methylated amorphous SiO2 (a model of SiOCH), with 2.8 Si-CH3 and 1.4 OH per nm², reaction O-H* + Mo(NMe2)4 → O-Mo(NMe2)3* + HNMe2 (Mo(NMe2)4 = tetrakis(dimethylamido)molybdenum), 1.45 nm² cell
functional: r²SCAN+rVV10
remark: one patch of a glass that a learned potential made; the slab may have a lower form
Bader charge of the reacting O atom at the transition state: -1.54 e
Bader charge of the reacting H atom at the transition state: 0.59 e
Bader charge of the reacting Mo atom at the transition state: 1.87 e
Bader charge of the reacting N atom at the transition state: -1.17 e

alpha-alumina, point defect Cu_{Al}, charge +1, spin 1/2, about C1 symmetry, nucleus: O with 1 Cu at 1.89 Å and 3 Al at 1.90 to 2.03 Å, 1.89 Å from the atom with the most spin
functional: r²SCAN on HSE06 geometries
quadrupole coupling eQVzz/h of ¹⁷O: -7.46 MHz
net spin on the atom (in its Voronoi cell): -0.026 electrons

In-Ga-Zn oxide (amorphous, 5:1:6 metal atomic ratio), O atom (bonded to 3 In and 1 Zn; 3.24 Å from the defect) at an O vacancy (charge 0; the missing O was bonded to 2 In and 2 Zn; nearest metals Zn at 1.7 Å, In at 1.8 Å, In at 2.0 Å, Zn at 2.4 Å and Zn at 3.1 Å)
functional: r²SCAN
remark: not checked against measurements; a learned potential made the glass; with the core hole its sign may differ
initial-state O 1s binding-energy shift (relative to its element's mean in the defect-free film): 0.34 eV
initial-state O 1s binding-energy shift (relative to the same atom without the defect): -0.03 eV

adsorbed CO on ε-TaN(10-11) (N termination)
functional: rev-vdW-DF2
remark: this method missed its lab check
adsorption energy (negative if bound): -1.96 eV
formation energy (against CH4(g), H2O(g) and H2(g)): 0.79 eV

amorphous InGaZnO4 surface with an OH density of 6.9 nm⁻², reaction O-SiH3* + H2O → O-SiH2(OH)* + H2 (co-reactant's ligand exchange; following O-H* + SiH3(NiPr2) → O-SiH3* + HNiPr2; the grafted Si is bonded to one O of the surface), 1.16 nm² supercell
functional: HSE06-D3(BJ)//r²SCAN+rVV10
remark: not checked against measurements; one patch of a glass that a learned potential made
adsorption energy before reaction (negative if bound): -1.06 eV
reaction energy (from the separated reactants to the separated products): -1.06 eV
reaction energy (from the separated reactants to the separated products, at the best site found): -1.24 eV
reaction energy (from the separated reactants to the adsorbed products, before desorption): -1.13 eV
desorption energy of the gaseous product: 0.07 eV

Cu (111), bare, inhibitor layer of diethyl sulfide (bound by Et2S → C4H9S* + ½ H2), grafting density 0.7 molecules/nm², 1.48 nm² simulation cell
functional: r²SCAN+rVV10
mean length of the C-Cu bonds to the surface: 2.02 Å
mean length of the S-Cu bonds to the surface: 2.42 Å
mean Bader charge of a molecule's largest adsorbed fragment: -0.27 e
change in the cell's dipole moment from the uninhibited surface (positive if its positive end points outward): 0.70 e Å

TaSi2 (tantalum disilicide) [P6222, hexagonal], vacancy-assisted Na migration, on the Si sublattice, in a pair with one Si vacancy
functional: PBEsol on r²SCAN geometries
remark: not checked against measurements; activation energies built on it missed their lab check
migration barrier (along [001]): 1.42 eV
upper bound on the migration barrier (in all three dimensions): 1.57 eV
top of the highest hop in which the guest moves (above the lowest guest-vacancy pair): 0.09 eV

the reaction ZnCl* → Zn* + Cl* on Mo(110)
functional: r²SCAN+rVV10//rev-vdW-DF2
remark: the same calculation in rev-vdW-DF2 missed its lab check
activation barrier from the adsorbed reactant: 0.13 eV